Computed values

gaseous BS⁺, triplet, cation of: boron monosulfide
functional: ωB97X-D3(BJ)
B partial atomic charge (Hirshfeld): 0.55 e
S partial atomic charge (Hirshfeld): 0.45 e
Hirshfeld ρs(B): 1.07
Hirshfeld ρs(S): 0.93

gaseous BMe2Br, name: bromodimethylborane
functional: ωB97X-D3(BJ)
B partial atomic charge (Hirshfeld): 0.17 e
Hirshfeld charge per methyl ligand: -0.04 e
Br partial atomic charge (Hirshfeld): -0.08 e

gaseous BF2(NH2)⁺, doublet, cation of: aminodifluoroborane
functional: ωB97X-D3(BJ)
B partial atomic charge (Hirshfeld): 0.51 e
Hirshfeld net atomic charge on each fluorine: -0.06 e
net Hirshfeld charge on the amido (NH2) group: 0.61 e
Hirshfeld ρs(B): 0.05
Hirshfeld spin population per F atom: 0.02
Hirshfeld ρ_spin(NH2): 0.91

gaseous B(OMe)3, name: trimethoxyborane
functional: ωB97X-D3(BJ)
B partial atomic charge (Hirshfeld): 0.30 e
Hirshfeld charge on each methoxy ligand: -0.10 e

gaseous BF3(OH2)⁺, doublet, in loosely held pieces, cation of: aquatrifluoroboron
functional: ωB97X-D3(BJ)
B partial atomic charge (Hirshfeld): 0.50 e
lowest F Hirshfeld atomic charge: -0.08 e
most positive Hirshfeld charge on a single F atom: -0.07 e
Hirshfeld ρs(B): 0.00
Hirshfeld spin population per F atom: 0.00

gaseous BMe(NMe2)2, name: bis(dimethylamino)(methyl)borane
functional: ωB97X-D3(BJ)
B partial atomic charge (Hirshfeld): 0.18 e
charge on the methyl ligand from Hirshfeld population analysis: -0.09 e
net Hirshfeld charge of each dimethylamido group: -0.05 e

gaseous BMe2(NMe2), name: (dimethylamino)dimethylborane
functional: ωB97X-D3(BJ)
B partial atomic charge (Hirshfeld): 0.17 e
Hirshfeld charge per methyl ligand: -0.08 e
net charge on the dimethylamino ligand from Hirshfeld population analysis: 0.00 e

gaseous BBr⁻, doublet, anion of: boron monobromide
functional: ωB97X-D3(BJ)
B partial atomic charge (Hirshfeld): -0.59 e
Br partial atomic charge (Hirshfeld): -0.41 e
Hirshfeld ρs(B): 0.87
Hirshfeld ρs(Br): 0.13

gaseous BMe(NEt2)⁺, singlet, cation of: (diethylamido)(methyl)boron
functional: ωB97X-D3(BJ)
B partial atomic charge (Hirshfeld): 0.39 e
charge on the methyl ligand from Hirshfeld population analysis: 0.16 e
net charge on the diethylamido moiety from Hirshfeld population analysis: 0.45 e

gaseous BCl2(NHMe)⁻, doublet, anion of: dichloro(methylamino)borane
functional: ωB97X-D3(BJ)
remark: the ion is at best metastable
B partial atomic charge (Hirshfeld): -0.12 e
lowest Cl Hirshfeld atomic charge: -0.30 e
most positive Hirshfeld charge on a single Cl atom: -0.29 e
Hirshfeld charge on the methylamido ligand: -0.28 e
Hirshfeld ρs(B): 0.62
lowest Hirshfeld atomic spin density among the Cl atoms: 0.10

gaseous BH(NMe3)⁺, doublet, cation of: hydrido(trimethylamine)boron
functional: ωB97X-D3(BJ)
B partial atomic charge (Hirshfeld): 0.26 e
charge from Hirshfeld population analysis on the lone H bound to the central B: -0.01 e
Hirshfeld charge on the trimethylamine ligand: 0.75 e
Hirshfeld ρs(B): 0.79
unpaired spin population on the terminal H of the central B from Hirshfeld analysis: 0.07
Hirshfeld spin population on the trimethylamine ligand: 0.14

gaseous BMe2(NMe3)⁺, singlet, cation of: dimethyl(trimethylamine)boron
functional: ωB97X-D3(BJ)
B partial atomic charge (Hirshfeld): 0.26 e
Hirshfeld charge per methyl ligand: 0.03 e
Hirshfeld charge on the trimethylamine ligand: 0.68 e